Simulation summary

- cubic perovskite MgCsCl3, at a pressure of 4 GPa: HSE06+BSE refractive index at 589 nm including excitonic effects 1.885
- MgAl2GeO6 (R3), on the lattice of MgAl2SnO6: HSE06+BSE refractive index at 589 nm including excitonic effects 1.930
- SnPbO3 (R-3c, No. 167): G0W0+BSE refractive index at 589 nm including excitonic effects 2.549
- Sn3Ca2O8 (C2/m, No. 12), at a pressure of 15 GPa: HSE06+BSE refractive index at 589 nm including excitonic effects 1.925